DFT results

| Crystal | Symmetry | System | Theory | Remark | Result |
|---|---|---|---|---|---|
| bixbyite In2O3 | Ia-3 | vacancy-Mg pair (V_In–Mg_In), charge 0, spin 1, on the In site with 6 O at a mean 2.18 Å and the In site with 6 O at a mean 2.19 Å, about C1 symmetry, nucleus: O with 3 In at 2.07 to 2.15 Å, 2.82 Å from the atom with the most spin | DD-PBE0 on HSE06 geometries | - | ¹⁷O isotropic hyperfine coupling constant -2.89 MHz; anisotropic part b of the ¹⁷O hyperfine interaction (A∥ = a_iso + 2b) -2.77 MHz; ¹⁷O nuclear quadrupole coupling e²Qq/h 5.84 MHz; Voronoi spin population of the atom 0.029 electrons |
| C solute in an interstitial site of the asymmetric Σ17 (61.9°) (1 -5 5)/(-7 -1 1) grain boundary of bcc Mo | - | site ranked 41 of 64 from the most stable by a learned potential, 0.71 solute atoms per nm² | RPBE | not checked against measurements; may depend on the cell's size | segregation energy E_seg, referenced to the lowest-energy site in bulk Mo (negative means segregation is favorable) -0.63 eV |
| Ru(0001)-(2×2) with 0.25 ML of O in hcp sites | - | C atom (bonded to 3 H and C; one of 3 alike) of intact adsorbed tBuNH2, coverage 0.99 per nm² | PBEsol ΔSCF on r2SCAN+rVV10 geometries | not checked against measurements; the hole is probably overscreened in this small cell | core-level C 1s binding-energy shift (relative to C bonded to 3 H and C in gaseous tBuNH2, after adding the adsorbate-free surface's work function) -0.56 eV |
| Zn-Zr codoped zincblende GaN with 4.17% and 4.17% of the cations replaced, respectively | - | stress-free, one quasi-random Ga44Zn2Zr2N48 cell | DFT-PBEsol | not checked against measurements | a 4.522 angstrom |